crystal & symmetry & case & theory & remark & result \\
\hline
rubidium gallium fluoride Rb$_2$GaF$_5$ & P4/mmm & - & HSE06 & - & calculated smallest direct gap 7.864 eV; shear modulus (Hill average) 13.18 GPa; Young's modulus (Hill average) 33.49 GPa; elastic constant C11 41.11 GPa; elastic constant C12 4.93 GPa; elastic constant C13 14.06 GPa \\
GeSn$_4$C & Cm & at p = 4.5 GPa & PBEsol & - & density of states within about 0.2 eV of the Fermi level 0.133 states/eV per atom \\
Zn-Al compound Zn$_4$Al & Cmmm & - & PBEsol & - & formation energy 0.12 eV per atom \\
Ba-Mg-Al compound Ba$_4$MgAl & P4/mmm & - & LAK & doubtful: it includes the strain energy of another functional's geometry & formation energy -0.05 eV per atom \\
Pb$_3$Sn$_3$S$_4$Se$_2$ & P3m1 & +2% uniaxial strain parallel to [0001] & PBEsol & - & volume 25.6 Å³ per atom \\
Ba-Sr-Cu-Ga compound BaSrCuGa & R3m & - & HSEsol & - & volume 35.7 Å³ per atom \\
Si$_2$S$_3$O & C2 & +2% biaxial strain parallel to (010) & PET-OMAD-S (machine-learned potential) & - & energy relative to the unstrained cell 3.953 meV/atom; mean in-plane stress, positive in tension 1.527 GPa \\
CsIrS2 & R3m & - & PET-OMat-S (machine-learned potential) & without LO-TO splitting & highest zone-center phonon 323 cm⁻¹ \\